{"formula": "orthorhombic K3GaWN4", "sg": "Pnna, no. 52", "xc": "DFT (PBEsol)", "magnetic moment [μB per atom]": 0.00}
{"formula": "ZnGeTe2", "sg": "P3m1", "xc": "r2SCAN+rVV10", "rigidity modulus [GPa]": 26, "E-modulus [GPa]": 65}
{"formula": "orthorhombic Rh2AlB2", "sg": "Cmmm, no. 65", "xc": "r2SCAN meta-GGA", "rigidity modulus [GPa]": 64, "E-modulus [GPa]": 175}
{"formula": "hexagonal Mo2Ni3Ge", "sg": "P63/mmc, no. 194", "case": "C_i center", "xc": "r2SCAN meta-GGA", "binding energy of an extra carbon atom to the host lattice [eV]": -1.74, "effective volume of one added carbon atom [Å^3]": 9.4, "change in total magnetization of the cell upon insertion of one C atom [μB]": 0.61}
{"formula": "cubic Y2NiRu", "sg": "Fm-3m, no. 225", "xc": "r2SCAN meta-GGA", "bulk elastic modulus [GPa]": 100}
{"formula": "NaGaTe2", "sg": "P3m1", "xc": "r2SCAN+rVV10", "magnetic moment [μB per atom]": 0.00}
{"formula": "tetragonal ZrCu4Si2", "sg": "P42/mnm, no. 136", "case": "elements: metals", "xc": "r2SCAN meta-GGA", "lowest formation energy of an A_B + B_A antisite defect pair [eV]": 1.55}
{"formula": "TaV2Sn2C2", "sg": "R-3m", "xc": "DFT (PBEsol)", "crystallographic density D_x [g/cm^3]": 9.27, "ΔE vs. competing phases [meV atom⁻¹]": 70, "electronic DOS g(E_F) [per eV per atom]": 0.77}
{"formula": "orthorhombic HfTi4N6", "sg": "Cmcm, no. 63", "case": "(130) surface plane", "xc": "r2SCAN meta-GGA", "vacuum work function [eV]": 3.14}
{"formula": "Pb2TiOF6", "sg": "C2/m", "case": "(111) surface", "xc": "r2SCAN meta-GGA", "ionization potential (IP) [eV]": 7.01}
{"formula": "rhombohedral NaGdO2", "sg": "R-3m, no. 166", "xc": "r2SCAN meta-GGA", "crystallographic density D_x [g/cm^3]": 6.15, "ΔE vs. competing phases [meV atom⁻¹]": 21, "cohesive energy (E_coh) [eV per atom]": 5.63}
{"formula": "TiGe2O6", "sg": "Pmn21", "xc": "r2SCAN meta-GGA", "rigidity modulus [GPa]": 138, "E-modulus [GPa]": 349}